First-principles data

[r²SCAN ΔSCF] amorphous InGaZnO4 cooled from the melt at 270 K/ps, Zn atom (neighbours O at 1.88, 1.95 and 2.05 Å; H at 1.75 Å; nearest metal Zn at 2.62 Å; 1.75 Å from the defect) at an O vacancy holding two H (charge 0; as two H on metals; the missing O was bonded to 1 In, 1 Ga and 2 Zn; nearest metals Ga at 1.8 Å, Zn at 2.0 Å, In at 2.2 Å, Zn at 2.3 Å and In at 3.6 Å) (remark: not checked against measurements; a learned potential made the glass): Zn 2p BE shift vs. mean Zn BE of the defect-free film = 0.18 eV